| crystal | symmetry | case | theory | remark | result |
|---|---|---|---|---|---|
| Fe3GaB | Pm-3m | no spin | WC | doubtful: it includes the strain energy of another functional's geometry | energy relative to the ferromagnetic start 147.6 meV per Fe atom |
| VReS4 | - | sheet | LDA (VWN) | - | calculated smallest direct gap 1.310 eV |